First-principles data

Crystal & Space group & System & Method & Remark & Result \\
\hline
Fr$_2$TeCl$_6$ & Fm-3m, cubic & - & MGGAC & - & computed band gap 3.38 eV \\
CdHgZn$_2$S$_4$ & Ama2, orthorhombic & - & DFT-PBEsol & - & hole mass (harmonic mean over directions) 0.272 m_e; energy relative to the I-4 order 15.81 meV/atom \\
Mg$_3$Zn$_3$S$_2$Se$_4$ & P3m1, trigonal & at 1 GPa & DFT-PBEsol & - & mean electron effective mass 0.15 electron masses \\
In$_3$Ga$_2$BSb$_6$ & P3m1, trigonal & - & DFT (r2SCAN) & - & volume 30.3 Å³ per atom \\
ZrPt2Se6 & C2/m & +1.2% biaxial strain in the (001) plane & rev-vdW-DF2 & - & energy relative to the unstrained cell 1.417 meV/atom; mean in-plane stress, positive in tension 0.856 GPa \\
Sb4MnSe8 & R-3m & +2.4% biaxial strain in the (0001) plane & DFT-PBEsol & - & volume 25.5 Å³ per atom \\
Rh$_5$Co & P-3m1, trigonal & - & rVV10 & without LO-TO splitting & highest zone-center phonon frequency 257 cm⁻¹ \\
Ba$_3$ScBi$_2$O$_9$ & P-3m1, trigonal & - & MACE-MPA-0 (machine-learned potential) & - & elastic constant C44 77.43 GPa; Poisson's ratio (Hill average) 0.241; longitudinal speed of sound in a polycrystal 5.428 km/s; transverse speed of sound in a polycrystal 3.171 km/s; elastic Debye temperature 416.5 K \\
Sn$_2$Ta$_2$SSe$_7$ & P3m1, trigonal & -0.8% equibiaxial strain in (0001) & HSE06+D3(BJ) & - & computed band gap 0.00 eV \\
Ca2Hf2ZrO8 & C2/m & - & MACE-MPA-0 (machine-learned potential) & - & shear modulus (Hill average) 47.65 GPa; Young's modulus (Hill average) 125.5 GPa; Poisson's ratio (Hill average) 0.317; longitudinal speed of sound in a polycrystal 5.555 km/s; transverse speed of sound in a polycrystal 2.875 km/s; elastic Debye temperature 392.5 K \\
MgRh$_4$Al$_3$ & Cmmm, orthorhombic & - & hybrid DFT (HSE06) & - & computed band gap 0.00 eV \\
AlYAg$_2$ & Fm-3m, cubic & - & OFR2 & - & computed band gap 0.00 eV \\